First-principles data

LDA predicts that BaCuP (P-6m2) has a formation energy per atom of -0.79 eV atom⁻¹.
SevenNet-0 (machine-learned potential) predicts that rhombohedral GaAl6N4As3 (R3m) (remark: doubtful: it relaxed to a cell whose proportions differ from the given one's by over 8%) has a bulk modulus K of 94 GPa.
PBEsol+D3(BJ) gives CdSnAsSb (R3m) (+1.5% uniaxial strain along [0001]) a computed energy band gap of 0.00 eV.
r2SCAN predicts that BiGaO3 (Pcca) (+1.5% biaxial strain in the (010) plane) (remark: without LO-TO splitting) has an ω_max(Γ) of 732 cm^-1.
MS0 predicts that cubic MnCo2 (Fd-3m) has a cell volume per atom of 12.0 Å3/atom.
EAM (force field) gives tetragonal FePd2Cu (P4/mmm) (uniaxial [001] strain of +1.5%) (remark: without LO-TO splitting) an ω_max(Γ) of 242 cm^-1.
r2SCAN predicts that CaMgPtGaO6 (R3) has a formation energy per atom of -1.89 eV atom⁻¹.
PBEsol gives triclinic Ag2Mg2In2TeSe5 (P1) a lowest Γ-point phonon frequency excluding acoustic modes (imaginary reported as negative) of 28.85 cm^-1.
r2SCAN gives tetragonal Sr4SnS5 (I4/mmm) an electron effective mass m* of 0.19 m_e.
PBEsol gives tetragonal PtAl4Ge (P4/mmm) a density of electronic states g(E) within roughly 0.2 eV on either side of the Fermi level of 0.236 states/eV per atom, a ħω_p (directional average) of 4.459 eV, an in-plane Drude plasma frequency of 4.574 eV, a bare c-axis plasma frequency ωp,c of 4.221 eV, a product of resistivity and electron mean free path, averaged over directions of 20.91 10⁻¹⁶ Ω m² and a product of resistivity and electron mean free path in the ab plane of 19.93 10⁻¹⁶ Ω m².
PBEsol gives monoclinic Hg4S2SeTe (Cm) a density of electronic states g(E) within roughly 0.2 eV on either side of the Fermi level of 0.291 states/eV per atom.
r2SCAN predicts that tetragonal Ac4SeS3Br4 (I-42m) has a hole conductivity effective mass (directional harmonic mean) of 0.873 m_e, a Γ-point frequency of the computational cell's topmost phonon branch of 269.1 cm^-1 and a formation energy referenced to the P4/nmm phases of AcSBr and AcSeBr of 3.806 meV per atom.